Simulation summary

Mg4SSeTe2 (P3m1) was studied in mBJ, where its calculated VBM–CBM gap equals 2.86 eV.
Within HSE06@PBE, calcite-type GaBO3 is found to have a calculated VBM–CBM gap of 5.55 eV.
SnMgO2 (Pm, No. 6) (at 5 gigapascals) was studied in HSE06@PBE, where its calculated VBM–CBM gap equals 1.77 eV.
GaInP2 (P3m1, No. 156) was studied in GGA-PBEsol, where its calculated VBM–CBM gap equals 0.61 eV. In the lab, Ga0.5In0.5P (alloy, F-43m) shows a band gap of 1.85 eV (direct).
VS (Cmcm, No. 63) (constrained to the VSe lattice) was studied in GGA-PBEsol, where its calculated VBM–CBM gap equals 0.43 eV.
Within r2SCAN+rVV10, Bi7AsTe4 (P3m1) (on the lattice of Bi7AsSe4) is found to have a calculated VBM–CBM gap of 0.00 eV.
MoTiSi (F-43m, No. 216) was studied in r²SCAN, where its calculated VBM–CBM gap equals 0.00 eV.
SnSi4Ge5 (R3m) (-2% biaxial strain in the (0001) plane) was studied in GFN1-xTB (tight binding), where its calculated VBM–CBM gap equals 0.00 eV.